First-principles data

Pd2CuAgSn8 (space group I4/mmm) by revTPSS => density of states within about 0.4 eV of the Fermi level 0.429 states/eV per atom
I6 In1 Na2 Sc1 (space group R3, rhombohedral) by DFT (PBEsol) => elastic Debye temperature 109.6 K
Ir3 Ni1 Ru2 Sc6 (space group C2/m, monoclinic), +3% uniaxial strain along [010] by CHGNet 0.3.0 (machine-learned potential) => volume 16.7 Å³ per atom
lonsdaleite (C) (space group P6₃/mmc, hexagonal) by HSE06+BSE => refractive index at 589 nm with excitons 2.369 [experimental value: C (diamond, Fd-3m): refractive index = 2.4173 (298 K, type I)]
beta-cristobalite-type GeO2 (space group I-42d), +2.4% uniaxial strain along [001], other dimensions held by DFT (PBEsol) => energy relative to the unstrained cell 1.261 meV/atom, uniaxial stress, positive in tension 1.196 GPa
ordered Cs₁.₅Li₁.₅As (space group R3̄m, rhombohedral) by GW (G0W0@PBEsol) => calculated band gap 1.88 eV
Cu3 Nb1 (space group P4/mmm, tetragonal) by BEEF-vdW (remark: without LO-TO splitting) => highest zone-center phonon frequency 232 cm⁻¹
Ag1 Al4 (space group R3̄m, rhombohedral) by HSE06 hybrid DFT => volume 16.5 Å³ per atom